Simulation summary

When PtAu2Zn in I-4m2, no. 119 is calculated with r2SCAN meta-GGA, the D(E) averaged from about 0.4 eV below to about 0.4 eV above EF is 0.250 states/eV per atom. We ran DFT-LDA on the (110) Y3Ni surface in Pnma, no. 62 (8.3 Å thick layer) (remark: doubtful: it includes the strain energy of another functional's geometry) and found that its specific surface energy is 1.5 J m⁻². When the (100) SrS3 surface in Aea2, no. 41 (6.7 Å thick layer) is calculated with DFT-LDA, the calculated lowest direct band-gap energy E_dir is 1.050 eV. When the (10-10) surface of KSrBi in P63/mmc (5.1 Å film) is calculated with DFT (PBEsol), the specific surface energy is 0.8 J m⁻². We ran r2SCAN meta-GGA on TaW2CrN4 in P1, no. 1 and found that its D(E) averaged from about 0.4 eV below to about 0.4 eV above EF is 0.336 states/eV per atom and its maximum local spin moment is 2.619 Bohr magnetons. We ran rev-vdW-DF2 on Pb_Ga in Sc4Ru2NiGa in R-3m, no. 166 (1 of 4 replaced) and found that its D(E) averaged from about 0.4 eV below to about 0.4 eV above EF is 0.574 states/eV per atom. When a sheet of N2S3Cl2 in P21 (3 layers) is calculated with r2SCAN+D4, the hole eff. mass (directional harmonic avg.) is 2.223 m_0. We ran EAM (force field) on the (100) Zr2Co2Al surface in Immm, no. 71 (6.0 Å thick layer) and found that its specific surface energy is 1.6 J m⁻².